DFT results

According to optB88-vdW//rev-vdW-DF2, the Langmuir–Hinshelwood step Si2H6* + F* → SiH3SiH2* + HF* on the (110) surface of Mo precovered with 7.1 F per nm² (1.12 nm² surface supercell) (remark: not checked against measurements; the layer rearranges into a higher form than its reference, and a lower one may exist; an adsorbate has partly split; an adsorbed state may be short-lived; it may split as it lands) has a surface reaction energy ΔE, each adsorbate in its own cell of 0.12 eV. According to rev-vdW-DF2, CH3CHCHCH2(a) → CH2CHCHCH2(a) + H(a) on the Ru(10-11) facet (remark: not checked against measurements) has a surface reaction energy ΔE, each adsorbate in its own cell of -0.47 eV.